Simulation summary

DFT (r2SCAN) gives Ba3Pt2Sn4 (space group C2/m) a (ρλ)_max (worst transport axis) of 181 ×10⁻¹⁶ Ω m².
DFT (r2SCAN) gives La2Co3CuGe4 (space group P-4m2) a (ρλ)_max (worst transport axis) of 30.5 ×10⁻¹⁶ Ω m².
r²SCAN+rVV10 gives La8As3Se4S (space group R-3m) a (ρλ)_max (worst transport axis) of 23.6 ×10⁻¹⁶ Ω m².
DFT (r2SCAN) gives Y2CoNiGe4 (space group Amm2) a (ρλ)_max (worst transport axis) of 37.3 ×10⁻¹⁶ Ω m².
DFT (r2SCAN) predicts that LaPtGa4 (space group Cmcm) has a (ρλ)_max (worst transport axis) of 27.4 ×10⁻¹⁶ Ω m².
DFT (r2SCAN) predicts that Ca2Ag6P5 (space group I4/mmm) has a (ρλ)_max (worst transport axis) of 44.4 ×10⁻¹⁶ Ω m².
DFT (r2SCAN) gives Y3MgRu (space group Fmmm) a (ρλ)_max (worst transport axis) of 30.8 ×10⁻¹⁶ Ω m² and a transport spin polarization of -17 %.
DFT (r2SCAN) predicts that MgHf4Pd15 (space group P4/mmm) has a (ρλ)_max (worst transport axis) of 46.7 ×10⁻¹⁶ Ω m².
r²SCAN+rVV10 predicts that Sn4As2P (space group I-42m) has a (ρλ)_max (worst transport axis) of 23.4 ×10⁻¹⁶ Ω m².
DFT (r2SCAN) predicts that Ca2Cu3Ga4Si (space group P-4m2) has a (ρλ)_max (worst transport axis) of 20.7 ×10⁻¹⁶ Ω m².
DFT (r2SCAN) gives Y3CrAl3Si2 (space group P-62m) a (ρλ)_max (worst transport axis) of 101 ×10⁻¹⁶ Ω m².
DFT (r2SCAN) predicts that Tb4HfAl15 (space group R-3m) has a (ρλ)_max (worst transport axis) of 30.5 ×10⁻¹⁶ Ω m².
DFT (r2SCAN) gives La5NiGa2 (space group Pbam) a (ρλ)_max (worst transport axis) of 41.7 ×10⁻¹⁶ Ω m².
DFT (r2SCAN) gives RhIr2Pd (space group R-3m) a (ρλ)_max (worst transport axis) of 6.08 ×10⁻¹⁶ Ω m².
DFT (r2SCAN) gives Ta3Ir4Al (space group P4/mmm) a (ρλ)_max (worst transport axis) of 13.8 ×10⁻¹⁶ Ω m².
DFT (r2SCAN) gives CaSn4 (space group Cmcm) a (ρλ)_max (worst transport axis) of 16.8 ×10⁻¹⁶ Ω m².
DFT (r2SCAN) predicts that Mg2Cu3Ge (space group P63/mmc) has a (ρλ)_max (worst transport axis) of 21.6 ×10⁻¹⁶ Ω m².
DFT (r2SCAN) gives Ca2MgGa3Al4 (space group P-4m2) a (ρλ)_max (worst transport axis) of 80.0 ×10⁻¹⁶ Ω m².
DFT (r2SCAN) gives Nb10Si3B3 (space group Fmm2) a (ρλ)_max (worst transport axis) of 32.1 ×10⁻¹⁶ Ω m².
DFT (r2SCAN) gives BaAg2InGe (space group Imm2) a (ρλ)_max (worst transport axis) of 24.4 ×10⁻¹⁶ Ω m².
DFT (r2SCAN) predicts that ScHfRuGa (space group P4mm) has a (ρλ)_max (worst transport axis) of 41.6 ×10⁻¹⁶ Ω m².
DFT (r2SCAN) gives BiP2O7 (space group P21) a (ρλ)_max (worst transport axis) of 477 ×10⁻¹⁶ Ω m².
DFT (r2SCAN) gives Ag2AuTe3 (space group Immm) a (ρλ)_max (worst transport axis) of 15.3 ×10⁻¹⁶ Ω m².
DFT (r2SCAN) gives La2TiIr3P4 (space group P-4m2) a (ρλ)_max (worst transport axis) of 363 ×10⁻¹⁶ Ω m².